First-principles data

ordered In0.25Al0.75P [P-43m, cubic], calcium atom occupying an aluminum lattice site, alloy with an ordered atomic arrangement by r2SCAN -> dNN(Ca–P) at q = 0 2.69 Å, Ca dopant offset from the lattice site at q = 0 0.26 Å, dNN(Ca–P) at q = -1 2.70 Å, Ca dopant offset from the lattice site at q = -1 0.04 Å